Simulation summary

crystal	symmetry	system	method	remark	result
4H-carborundum	-	nearest-neighbor B_C–N_C pair, 4H polytype, charge 0, on the C site with 4 Si at 1.89 Å and the C site with 4 Si at 1.88 to 1.90 Å, atom: N with 4 Si at 1.88 to 1.95 Å, part of the defect	HSE06 ΔSCF on r2SCAN geometries	such values missed their lab check	core-level N 1s binding-energy shift (relative to N on C's site at charge +1) -0.53 eV
non-crystalline Ga-Zn oxide of metal composition Ga:Zn = 1:1	-	O atom (bonded to 2 Ga and 1 Zn; 3.24 Å from the defect) at an O vacancy (charge +2; the missing O was bonded to 2 Ga and 1 Zn; nearest metals Zn at 2.7 Å, Ga at 2.7 Å, Ga at 3.1 Å, Zn at 3.7 Å and Ga at 3.8 Å)	LAK on r2SCAN geometries	such values missed their lab check; a learned potential made the glass	quadrupole coupling C_Q of ¹⁷O 6.45 MHz
low-density a-InGaZnO4 (ρ = 4.75 g/cm³)	-	O atom (bonded to 3 In and 1 Zn at 2.07 to 2.45 Å), no defects, quench #8	LAK on r2SCAN geometries	such values missed their lab check; a learned potential made the glass	quadrupole coupling C_Q of ¹⁷O 2.48 MHz
bare TiN (100) substrate	-	N atom (in C9H17HfN2; bonded to 2 C and Hf, and to Ti of the surface; one of 2 alike) of the adsorbed product of the step HfCp(NMe2)3 → Hf(C5H5)(NMe2)2* + NMe2*, at a coverage of 0.86/nm²	RPBE ΔSCF on r2SCAN+rVV10 geometries	its lab check passed, but had no case like this; the program warned about the relaxation's electronic state; the product may have lower forms; the hole is probably overscreened in this small cell	core-level N 1s binding energy (from the Fermi level, calibrated to one measured line) 399.18 eV; core-level N 1s binding-energy shift (relative to the substrate's own line) 1.96 eV
HfSi2	Cmcm	stoichiometric crystal	r2SCAN + transition-state theory with r2SCAN vibrations	this method missed its lab check on diffusion in compounds; a lower path may exist	Arrhenius activation energy at 300 °C of the net-transport (not tracer) diffusivity of whole formula units (along a) 4.04 eV; log10 of the net-transport (not tracer) diffusivity of whole formula units in cm²/s at 100 °C (along a) -54.9; log10 of the net-transport (not tracer) diffusivity of whole formula units in cm²/s at 300 °C (along a) -35.9; log10 of the net-transport (not tracer) diffusivity of whole formula units in cm²/s at 400 °C (along a) -30.6; prefactor of the net-transport (not tracer) diffusivity of whole formula units (along a) 0.4 cm²/s; activation volume of the net-transport (not tracer) diffusivity of whole formula units (along a) 1.52 atomic volumes
cristobalite-like germanium(IV) selenide	I-42d	Zr_Ge	HSE06	less sure for a partly filled d or f shell; the host's gap may be too narrow	transition level above valence band (0/-2) 1.83 eV; transition level below conduction band (0/-2) 0.65 eV
monoclinic hafnium(IV) oxide	P2_1/c	nearest-neighbor Nb_Hf–N_i pair, q = +4, point group C1	r²SCAN	-	mean distance from N to 3 O neighbours (for the defect's N) 1.420 Å; net spin moment 0 μB
gas-phase reaction Si(nPr)Cl3 → SiHCl3 + propene	-	-	r2SCAN-D4//PBE0-D3(BJ)	not checked against measurements	activation enthalpy at 298 K (one step) 301.1 kJ/mol
O⁻ formation from gaseous ScOF by electron-induced ion-pair dissociation, leaving ScF⁺	-	-	B2GP-PLYP-D3(BJ)//ωB97X-D3(BJ)	not checked against measurements	thermochemical threshold energy at 0 K 11.96 eV
a-Si3N4 surface bearing 4.3 NH2 groups and 4.3 NH groups per nm²	-	TiCl4 adsorbed on a full inhibitor layer of acetylacetone (enol) (bound by Hacac + NH2* → C5H7O2* + NH3; 3.4 per nm²), less one molecule per cell,, simulation cell cross-section 1.16 nm²	transition-state theory on ωB97M-V//r2SCAN+rVV10	not checked against measurements; one patch of a glass that a learned potential made; the slab has a lower form; with estimated vibrations	Arrhenius activation energy of molecular desorption (250 °C) 1.03 eV; log10 of the rate constant of molecular desorption in s⁻¹ (150 °C) 6.0; log10 of the rate constant of molecular desorption in s⁻¹ (250 °C) 8.4; log10 of the rate constant of molecular desorption in s⁻¹ (350 °C) 9.9
dangling bond of Si3≡Si• type near the Si(001)/Si2N2O interface	-	1.0 Å into the Si from interface 2, total charge 0, reaction: Si-H + H′2 → Si-H′ + HH′	r2SCAN + harmonic transition-state theory	one path at one site in one model; only H's modes are counted; no tunnelling; the same calculation in HSE06 missed its lab check	kinetic isotope effect on the forward rate, hydrogen over deuterium (at 125 °C) 1.7; kinetic isotope effect on the forward rate, hydrogen over deuterium (at 400 °C) 1.7; kinetic isotope effect on the reverse rate, hydrogen over deuterium (at 125 °C) 1.7; kinetic isotope effect on the reverse rate, hydrogen over deuterium (at 400 °C) 1.7
Pt(111)/w-Al0.67Sc0.33N(0001)/Pt(111) capacitor in short circuit	-	8 cation planes thick, ordered alloy with zigzag chains of the rarer cation, fcc Pt strained to fit the film, abrupt single-domain model, with 2/3 N added for each outermost cation at its top interface, at the bottom electrode	spin-polarized r2SCAN+rVV10 on geometries relaxed without spin	the same calculation in r2SCAN+rVV10 missed its lab check; an electrode reconstructed; includes any change in the interface's bonding	change in the electron barrier on polarization switching (pointing away from the electrode minus toward it) -0.32 eV